| compound | case | theory | remark | reaction barrier referenced to the separately adsorbed reactants [eV] |
|---|---|---|---|---|
| reaction Ru(acac)2(CO)2* + H* → Ru(acac)(CO)2* + Hacac* on Ru(10-15) | Hacac: acetylacetone (enol), acac: acetylacetonate | RPBE//rev-vdW-DF2 | a lower path, on which other bonds change too, may exist; only an estimate, as no saddle converged | 0.61 |
| reaction MoF6* + Si* → MoF5* + SiF* on Si-terminated tetragonal MoSi2(112) precovered with 16.9 Si per nm² | 1.24 nm² surface supercell | r2SCAN+rVV10//rev-vdW-DF2 | the same calculation in rev-vdW-DF2 missed its lab check on clean surfaces' barriers; the layer rearranges into a lower form than its reference; the surface itself rearranges; the layer has a lower arrangement that the search missed; the path may rise further; only an estimate, as no saddle converged | 1.52 |
| the reaction CCHCHCHCCH2CH2CO* + O* → CCHCHCHCCHCH2CO* + OH* on Rh(211) | - | RPBE//rev-vdW-DF2 | - | 1.82 |
| reaction Rh(acac)* + H* → Rh* + Hacac* on Al/Rh-terminated RhAl(110) | Hacac: acetylacetone (enol), acac: acetylacetonate | rev-vdW-DF2 | this method missed its lab check; a much lower path may exist; an earlier saddle may be higher | 1.74 |
| the reaction Al(CH3)3* + CuCl* → Al(CH3)3Cl* + Cu* on Cu(111) | - | RPBE//rev-vdW-DF2 | the path may rise further; a lower minimum lies just before the saddle; only an estimate, as no saddle converged; the top lies below the separated reactants or products | -0.11 |
| reaction TiHCpCl2* + H* → TiCpCl2* + H2* on Al-terminated γ-TiAl(110) | - | RPBE//rev-vdW-DF2 | may include the slab's own magnetism; only an estimate, as no saddle converged | 1.03 |
| reaction Mo(CH2CHCH2)Cp(CO)2* + O* → Mo(CH2CHCH2)(CO)2* + cyclo[CH(O)CHCHCHCH]* on Mo(110) | - | RPBE//rev-vdW-DF2 | the saddle is only one stage's, and another may be higher; DFT didn't follow the whole path | 3.58 |
| the reaction TiCl4* + Al* → TiCl3* + AlCl* on Al-terminated Al3Ti(110) | - | optB88-vdW//rev-vdW-DF2 | the same calculation in rev-vdW-DF2 missed its lab check | 0.76 |